Relaxed structures from a DFT study of the step MoO2Cl2 → MoO2Cl* + Cl* on bare Co(0001)

They can include metastable forms, forms that only their symmetry keeps from distorting, and reference structures, such as a clean host or a free molecule. Many lattices were held, and may come from another functional. Learned potentials proposed many of the starting structures, and made any amorphous part.

A slab (2 Cl, 64 Co, 1 Mo and 2 O atoms, net moment 114.4 μB), relaxed in r2SCAN+rVV10 with the first 32 atoms held:
69
Lattice="9.8533 0 0 -4.9267 8.5332 0 0 0 20" pbc="T T F"
Co 0 1.422 4.75
Co 2.463 1.422 4.75
Co 4.927 1.422 4.75
Co 7.39 1.422 4.75
Co -1.232 3.556 4.75
Co 1.232 3.556 4.75
Co 3.695 3.556 4.75
Co 6.158 3.556 4.75
Co -2.463 5.689 4.75
Co 0 5.689 4.75
Co 2.463 5.689 4.75
Co 4.927 5.689 4.75
Co -3.695 7.822 4.75
Co -1.232 7.822 4.75
Co 1.232 7.822 4.75
Co 3.695 7.822 4.75
Co 1.232 0.711 6.751
Co 3.695 0.711 6.751
Co 6.158 0.711 6.751
Co 8.622 0.711 6.751
Co 0 2.844 6.751
Co 2.463 2.844 6.751
Co 4.927 2.844 6.751
Co 7.39 2.844 6.751
Co -1.232 4.978 6.751
Co 1.232 4.978 6.751
Co 3.695 4.978 6.751
Co 6.158 4.978 6.751
Co -2.463 7.111 6.751
Co 0 7.111 6.751
Co 2.463 7.111 6.751
Co 4.927 7.111 6.751
Co -0.019 1.432 8.796
Co 2.454 1.437 8.836
Co 4.903 1.431 8.824
Co 7.371 1.431 8.798
Co -1.251 3.571 8.795
Co 1.227 3.552 8.787
Co 3.67 3.551 8.81
Co 6.13 3.56 8.803
Co -2.485 5.715 8.809
Co -0.048 5.724 8.763
Co 2.448 5.72 8.828
Co 4.911 5.702 8.777
Co -3.708 7.839 8.803
Co -1.256 7.843 8.841
Co 1.217 7.817 8.842
Co 3.652 7.828 8.825
Co 1.198 0.746 10.718
Co 6.169 0.722 10.716
Co 8.611 0.717 10.724
Co -0.011 2.851 10.731
Co 7.373 2.852 10.718
Co -1.26 4.953 10.716
Co 1.118 4.985 10.667
Co 3.734 4.97 10.695
Co 6.168 4.988 10.702
Co 4.923 7.117 10.695
Co 3.684 0.751 10.794
Co 4.948 2.837 10.781
Co 2.441 2.869 10.82
Co -2.523 7.108 10.8
Co 0.002 7.095 10.784
Co 2.473 7.121 10.93
O 3.439 3.851 12.382
Cl -1.25 7.844 12.616
Mo 2.046 5.011 12.743
O 2.559 6.675 12.911
Cl 0.522 4.224 14.233

A slab (2 Cl, 64 Co, 1 Mo and 2 O atoms, net moment 103.5 μB), relaxed in rev-vdW-DF2 with the first 32 atoms held:
69
Lattice="9.8533 0 0 -4.9267 8.5332 0 0 0 20" pbc="T T F"
Co 0 1.422 4.75
Co 2.463 1.422 4.75
Co 4.927 1.422 4.75
Co 7.39 1.422 4.75
Co -1.232 3.556 4.75
Co 1.232 3.556 4.75
Co 3.695 3.556 4.75
Co 6.158 3.556 4.75
Co -2.463 5.689 4.75
Co 0 5.689 4.75
Co 2.463 5.689 4.75
Co 4.927 5.689 4.75
Co -3.695 7.822 4.75
Co -1.232 7.822 4.75
Co 1.232 7.822 4.75
Co 3.695 7.822 4.75
Co 1.232 0.711 6.751
Co 3.695 0.711 6.751
Co 6.158 0.711 6.751
Co 8.622 0.711 6.751
Co 0 2.844 6.751
Co 2.463 2.844 6.751
Co 4.927 2.844 6.751
Co 7.39 2.844 6.751
Co -1.232 4.978 6.751
Co 1.232 4.978 6.751
Co 3.695 4.978 6.751
Co 6.158 4.978 6.751
Co -2.463 7.111 6.751
Co 0 7.111 6.751
Co 2.463 7.111 6.751
Co 4.927 7.111 6.751
Co -0.01 5.709 8.733
Co 0.005 1.417 8.786
Co 2.479 1.43 8.813
Co 4.931 1.409 8.793
Co 7.399 1.417 8.783
Co 1.251 3.538 8.771
Co 3.699 3.543 8.79
Co 6.167 3.55 8.776
Co -1.221 3.555 8.774
Co -2.462 5.697 8.79
Co 2.476 5.698 8.806
Co 4.934 5.689 8.768
Co -3.681 7.822 8.786
Co -1.229 7.829 8.81
Co 1.252 7.799 8.815
Co 3.686 7.813 8.804
Co 1.217 0.734 10.718
Co 6.194 0.713 10.711
Co 8.633 0.714 10.725
Co 0.003 2.834 10.732
Co 4.968 2.817 10.724
Co 7.403 2.841 10.718
Co -1.241 4.948 10.709
Co 3.766 4.944 10.724
Co 1.128 4.964 10.651
Co 6.18 4.969 10.704
Co 4.944 7.113 10.703
Co 3.707 0.735 10.773
Co 2.467 2.861 10.821
Co -2.496 7.099 10.781
Co -0.003 7.091 10.753
Co 2.491 7.115 10.885
O 3.343 3.91 12.424
Cl -1.237 7.84 12.598
Mo 1.969 5.101 12.722
O 2.53 6.777 12.847
Cl 0.42 4.426 14.244

A slab (2 Cl, 64 Co, 1 Mo and 2 O atoms, net moment 102.3 μB), relaxed in PBEsol with the first 32 atoms held:
69
Lattice="9.8533 0 0 -4.9267 8.5332 0 0 0 20" pbc="T T F"
Co 0 1.422 4.75
Co 2.463 1.422 4.75
Co 4.927 1.422 4.75
Co 7.39 1.422 4.75
Co -1.232 3.556 4.75
Co 1.232 3.556 4.75
Co 3.695 3.556 4.75
Co 6.158 3.556 4.75
Co -2.463 5.689 4.75
Co 0 5.689 4.75
Co 2.463 5.689 4.75
Co 4.927 5.689 4.75
Co -3.695 7.822 4.75
Co -1.232 7.822 4.75
Co 1.232 7.822 4.75
Co 3.695 7.822 4.75
Co 1.232 0.711 6.751
Co 3.695 0.711 6.751
Co 6.158 0.711 6.751
Co 8.622 0.711 6.751
Co 0 2.844 6.751
Co 2.463 2.844 6.751
Co 4.927 2.844 6.751
Co 7.39 2.844 6.751
Co -1.232 4.978 6.751
Co 1.232 4.978 6.751
Co 3.695 4.978 6.751
Co 6.158 4.978 6.751
Co -2.463 7.111 6.751
Co 0 7.111 6.751
Co 2.463 7.111 6.751
Co 4.927 7.111 6.751
Co 1.25 3.539 8.743
Co -1.223 3.556 8.744
Co 6.163 3.551 8.748
Co -0.015 5.713 8.706
Co 4.935 5.693 8.735
Co 0.002 1.418 8.755
Co 2.478 1.433 8.78
Co 4.931 1.411 8.764
Co 7.396 1.418 8.753
Co 3.698 3.543 8.756
Co -2.464 5.699 8.757
Co 2.472 5.698 8.774
Co -3.683 7.825 8.756
Co -1.23 7.832 8.776
Co 1.25 7.8 8.786
Co 3.683 7.813 8.774
Co 1.115 4.961 10.602
Co 6.182 4.972 10.645
Co 4.946 7.116 10.647
Co 1.217 0.738 10.662
Co 3.705 0.734 10.714
Co 6.192 0.715 10.657
Co 8.631 0.714 10.667
Co 0 2.834 10.675
Co 4.963 2.82 10.676
Co 7.4 2.842 10.659
Co -1.244 4.949 10.655
Co 3.775 4.945 10.662
Co -2.495 7.1 10.721
Co -0.005 7.09 10.703
Co 2.466 2.863 10.76
Co 2.493 7.111 10.823
O 3.374 3.886 12.297
Cl -1.248 7.849 12.486
Mo 2.013 5.091 12.623
O 2.576 6.764 12.74
Cl 0.566 4.403 14.216
